Computed values

| formula | system | method | remark | relaxed depth of the Ar that stays below the host's highest atom, negative above it [Å] | distance from the Ar that stays to the nearest Si atom (after relaxing) [Å] | number of unrestored bonds in the slab between the remaining atoms, after relaxing | post-relaxation number of new bonds between the remaining slab atoms |
|---|---|---|---|---|---|---|---|
| Si(111):CH3 (1 ML, atop every top Si) | one impact of a neutral 25 eV Ar atom, incident along the normal, on a line that passes 1.03 Å from H 2.3 Å above the top and 1.30 Å from H 2.3 Å above the top, slab at 0 K | r2SCAN molecular dynamics | not checked against measurements; a longer run might end differently; one trajectory, not a mean | 1.5 | 2.53 | 0.00 | 0.00 |